Computed values

Task: estimate the r2SCAN result for WMoO6 in Cmmm.
Answer: formation energy per atom -2.1 eV per atom

Q: What does r2SCAN give for YPdGa in P6̄2m?
A: The unit cell dimension a is 7.335 Å, the lattice constant c is 3.782 Å, the mass density is 7.492 g/cm3, the average nearest-neighbor distance is 2.770 Å, the shortest Y–X distance (X in the first shell) is 2.916 Å and the maximum first-shell Y–neighbour separation r_max is 3.233 Å.

Task: estimate the HSE06 result for TaRh₂B₄ in Immm.
Answer: incompressibility 328 GPa

Q: What does GAM give for ZnInAlTe₄ in I4̄?
A: The me* is 0.15 m_e.

Task: estimate the r2SCAN+D3(BJ) result for sulfurous anhydride (SO₂) in Aea2 (uniaxial strain ∥ [010]: -1%).
Answer: directionally averaged hole effective mass (harmonic mean) 1.823 m_e, E_strained − E_unstrained 0.206 meV/atom and uniaxial stress (+ tensile, − compressive) -0.175 GPa

Task: estimate the PBEsol result for NbMoAs₄ in P2/m.
Answer: calculated band-gap energy 0.0 eV

Task: estimate the rVV10 result for C₇H₃F₂P in P2₁/m.
Answer: formation energy per atom -0.2 eV per atom

Task: estimate the rSCAN result for LiCa2AgCl6 in R3 (remark: doubtful: it includes the strain energy of another functional's geometry).
Answer: formation energy per atom -2.2 eV per atom

Task: estimate the PBEsol result for HfCdMg₂ in P4/mmm.
Answer: lowest ω_opt(Γ) (< 0 if imaginary) 105.6 cm^-1

Q: What does PBEsol give for BaSrCeFeO₆ in F4̄3m?
A: The volume is 13 A^3/atom.

Task: estimate the HSE06+D3(BJ) result for HfZr₂STe₅ in Cm ((001) plane strained biaxially by +0.5%).
Answer: density of electronic states g(E) within roughly 0.2 eV on either side of the Fermi level 0.100 states/eV per atom

Q: What does r2SCAN give for YGe3 in Cmcm (at 6 GPa)?
A: The maximum first-shell Y–neighbour separation r_max is 3.177 Å and the (V − V0)/V0 is -6.288 %.

Task: estimate the PBEsol result for Mo₄Co₃Cu₃ in P3m1.
Answer: net magnetic moment μ 0.1 μB/atom

Task: estimate the EAM (force field) result for FePtNi₄ in Cmmm.
Answer: volume 11 A^3/atom

Task: estimate the OFR2 result for Y₄IrTe₃ in I4/mmm (remark: doubtful: it includes the strain energy of another functional's geometry).
Answer: formation energy per atom -1.1 eV per atom

Task: estimate the SevenNet-0 (machine-learned potential) result for Cs2RuCl2Br4 in I4/mmm (remark: doubtful: it relaxed to a cell whose proportions differ from the given one's by over 8%).
Answer: elastic constant C44 2.49 GPa, polycrystalline Poisson's ratio ν (Hill average) 0.384, isotropic aggregate VP 1.685 km s⁻¹, shear sound speed (polycrystalline) 0.731 km s⁻¹ and Debye temperature from elastic constants 74.51 K